formula; space group; system; method; remark; E_vac − E_CBM [eV]
Ca₃MgTe₄(001) surface; #123; MgTe-terminated, with CaTe beneath, from the bulk band edges; r2SCAN+rVV10; -; 3.70
LT-TiPtGe(100) surface; -; TiGe-terminated, with Pt beneath, from the bulk band edges; DFT-r2SCAN; -; 3.35
CoSc₇I₁₂(10-10) surface; #148; I-terminated, with I, I (out of ScI), Sc (out of ScI), I, Sc, I, I, Sc and CoSc beneath, from the bulk band edges; DFT-HSE06; -; 3.87
ZnTa₂N₄(110) surface; #227; terminated by half a layer of N, with half a layer of Ta, half a layer of N and ZnTaN₂ beneath, from the bulk band edges; DFT-HSE06; -; 4.76
BaPr2ZnO5; I4/mcm; (101) surface, ending in half a plane of O over Pr, from the bulk band edges; DFT-r2SCAN; 4f levels left out; 1.89
tri-alpha-PbO2-type zinc tantalate(001) surface; -; terminated by 2 O, with O beneath, from the bulk band edges; DFT-HSE06; -; 4.05
half-Heusler DyPtSb(110) surface; -; DyPtSb-terminated, with DyPtSb beneath, from the bulk band edges; DFT-HSE06; 4f levels left out; 3.02
double perovskite NaPr₂IrO₆(001) surface; -; terminated by 2 O, with NaIr beneath, from the bulk band edges; DFT-r2SCAN; 4f levels left out; 4.69
SrP₇(10-1) surface; #14; Sr-terminated, with P beneath, from the bulk band edges; DFT-r2SCAN; -; 2.85
Cs3SbS4·H2O; P21/c; (100) surface, ending in S over Cs, from the bulk band edges; DFT-HSE06; -; 2.33
orthorhombic perovskite LaTmO₃(001) surface; -; terminated by 2 O, with O beneath, from the bulk band edges; DFT-r2SCAN; 4f levels left out; 0.64
orthorhombic calcium hafnium oxide(010) surface; #62; O-terminated, with Hf beneath, from the bulk band edges; DFT-r2SCAN; -; 1.34